Calculated properties

Calculations on the gas-phase silylation TS for MoOCl3 + Si2Cl6 → MoO(SiCl3)Cl2 + SiCl4 (on the doublet surface) with ωB97X-D3(BJ) yield a Si-Cl distance (forming bond) of 2.33 Å and a Si-Cl Mayer bond order (forming bond) of 0.64. With ωB97X-D3(BJ), we obtain for the insertion channel of the gas-phase SiHCl + SiCl4 reaction leading to SiHCl2SiCl3 a Si-Cl distance (broken bond, in the product) of 3.51 Å, a Si-Cl Mayer bond order (broken bond, in the product) of 0.03, a Si-Si distance (new bond in the product) of 2.31 Å, a Si-Si Mayer bond order (new bond in the product) of 0.90, a Si-Cl distance (new bond in the product) of 2.04 Å and a Si-Cl Mayer bond order (new bond in the product) of 1.19. With ωB97X-D3(BJ), we obtain for the reaction RhCl3(g) + Si2Cl6(g) → Rh(SiCl3)Cl2(g) + SiCl4(g) a Si-Cl distance (new bond in the second product) of 2.02 Å, a Si-Cl Mayer bond order (new bond in the second product) of 1.25 and a Hirshfeld charge on the Si in the second product of 0.34 e. Calculations on the transition state of the gas-phase silylation ScCp2Cl + Si2H6 → Sc(SiH3)Cp2 + SiH3Cl (reaction path with spin multiplicity 1) with ωB97X-D3(BJ) yield a Si-Cl distance (forming bond) of 2.21 Å and a Si-Cl Mayer bond order (forming bond) of 0.77. With ωB97X-D3(BJ), we obtain for the transition state of the gas-phase oxidative addition Pt(CH3)2(cod) + SiH2Cl2 → Pt(SiH2Cl)(CH3)2(cod)Cl (singlet path; cod: 1,5-cyclooctadiene) a Si-Cl distance (breaking bond) of 2.22 Å, a Si-Cl Mayer bond order (breaking bond) of 0.82, a Pt-Si distance (forming bond) of 2.43 Å, a Pt-Si Mayer bond order (forming bond) of 0.66, a Pt-Cl distance (forming bond) of 2.50 Å and a Pt-Cl Mayer bond order (forming bond) of 0.34.